Simulation summary

amorphous SiO2 surface with an OH density of 4.1 nm⁻², bis(cyclopentadienyl)ruthenium adsorbed on a full inhibitor layer of butylphosphonic acid (bound by BuPO3H2 + OH* → PC4H10O3* + H2O; 3.4 per nm²), 10 Pa gas pressure, 1.45 nm² cell
functional: transition-state theory on HSE06-D3(BJ)//r2SCAN+rVV10
remark: not checked against measurements; one patch of a glass that a learned potential made; the slab has a lower form; with estimated vibrations
base-10 logarithm of the equilibrium fractional coverage of the intact adsorbate at 250 °C, without reactions: -5.5